First-principles data

compound, symmetry, method, result
MoF3, Pm-3m, r2SCAN+U shifted to the HSE06 gap, RI (long-wavelength limit) 1.54; ion-clamped dielectric constant 2.38; 589 nm refractive index 1.56; νd 34; direct optical absorption onset E_onset at 1 μm⁻¹ 5.02 eV; theoretical absorption threshold measured from the band-gap energy 0.96 eV
K₂NaPuBr₆, P2₁/c, r2SCAN+U, site-resolved magnetic moment (Pu) 4.81 Bohr magnetons
Co2TeO3, C2/c, r2SCAN+U, spacing between the uppermost valence band and the next one of like spin 0.00 eV
Li₄Ce₃ZrSe₈, R-3m, DFT-r2SCAN, minimum zirconium–selenium bond distance d_min 2.79 angstrom; minimum lithium–selenium bond distance d_min 2.83 angstrom; minimum cerium–selenium bond distance d_min 2.95 angstrom
Y₂IrAuIn₄, Amm2, DFT-r2SCAN, E_form -0.7 eV per atom
Sc₂PdCuAl₄, Amm2, DFT-r2SCAN, color coordinate L* 79; a* (CIELAB colour) 1; CIELAB yellow-blue coordinate b* 5; C* value in CIELAB color space 5
La2Au4SnSb, P-3m1, DFT-r2SCAN, worst-axis resistivity scaling figure of merit ρ0 × λ 35.5 ×10⁻¹⁶ Ω m²
SrPt2Zn9, I41/amd, DFT-r2SCAN, λ at the reflectance dip 470 nm; R_min at the reflectivity dip 54 %